We ran r2SCAN+rVV10 on NaZnScCl₆ (P3̄1c, trigonal) and found that its energy spacing of the two uppermost valence bands is 0.00 eV. When TiNb₇ (I4/mmm, tetragonal) is calculated with DFT-r2SCAN, the modulus of rigidity (G) is 19.4 GPa, the Young's modulus is 55.9 GPa, the Poisson ratio (ν) is 0.44, the ρ is 8.09 g cm⁻³, the bulk modulus under hydrostatic loading is 165 GPa and the A^U is 4.9. When CeAg₃F₈ (R3̄m, rhombohedral) is calculated with DFT-r2SCAN, the μ_0M_s is 0.068 T and the spin polarization ratio at the Fermi level is -100 %. When BaPb₃S₄ (Cmmm, orthorhombic) is calculated with r2SCAN+rVV10, the atomic volume is 27.8 A^3/atom. We ran r2SCAN+U on RbNpTiO₅ (C2/c, monoclinic) and found that its electric field gradient Vzz at Rb is 6.15 ×10²¹ V/m², its rubidium electric field gradient (EFG) asymmetry parameter is 0.55, its Rb NQCC (absolute value) is 19.8 MHz, its position of the highest-frequency peak in the rubidium NQR spectrum is 10.4 MHz, its electric field gradient Vzz at Ti is 1.80 ×10²¹ V/m² and its titanium electric field gradient (EFG) asymmetry parameter is 0.52. When Rb3KCaCl6 (R-3c) is calculated with r2SCAN + spin-orbit coupling, the magnitude of the valence-band spin splitting is 0.00 meV, the valence-band spin-splitting coefficient α is 0.00 eV Å, the magnitude of the conduction-band spin splitting is 0.00 meV and the coefficient α of the linear-in-k spin splitting in the conduction band is 0.00 eV Å. We ran DFT-r2SCAN on Mn₃B (I4̄, tetragonal) and found that its avg. Bader charge (Mn) is 0.35 e and its avg. Bader charge (B) is -1.06 e. When Li₄Hg₄In₃ (P2/m, monoclinic) is calculated with DFT-r2SCAN, the mercury 5d occupation number per atom is 9.9, the barycentre of the filled part of the Hg 5d band referenced to the Fermi energy is -7.78 eV, the indium 5s occupation number per atom is 1.5, the barycentre of the filled part of the In 5s band referenced to the Fermi energy is -5.20 eV, the indium 5p occupation number per atom is 2.6 and the barycentre of the filled part of the In 5p band referenced to the Fermi energy is -2.71 eV. When Hf2O(PO4)2 (Cmce) is calculated with DFT-HSE06, the calculated energy gap is 6.74 eV. We ran r2SCAN+rVV10 on Rb₂MnU₂S₆ (C2/m, monoclinic) and found that its atomic volume is 28.4 A^3/atom. We ran r2SCAN+rVV10 on TlInGa₂Br₈ (I4̄m2, tetragonal) and found that its thallium 6s occupation number per atom is 2.0, its VBM-referenced center of mass of the occupied Tl 6s partial DOS is -3.62 eV, its thallium 6p occupation number per atom is 0.8, its indium 5s occupation number per atom is 1.9, its VBM-referenced center of mass of the occupied In 5s partial DOS is -1.93 eV and its indium 5p occupation number per atom is 0.8. We ran DFT-r2SCAN on La₅Pt₂Si₂ (Cmce, orthorhombic) and found that its silicon 3p occupation number per atom is 2.9 and its barycentre of the filled part of the Si 3p band referenced to the Fermi energy is -2.01 eV.